Calculated properties

With LDA, we obtain for AlZnMg2 (space group No. 11) (P21/m site ordering, fraction of unlike pairs = 100%) a density of states within about 0.4 eV of the Fermi level of 0.328 states/eV per atom.
Calculations on Ni9MoAs2 (space group No. 123) ((110) plane strained biaxially by +2.4%) with PBEsol yield a density of states within about 0.4 eV of the Fermi level of 1.042 states/eV per atom, an energy relative to the unstrained cell of 12.76 meV/atom and a mean in-plane stress, positive in tension of 7.663 GPa.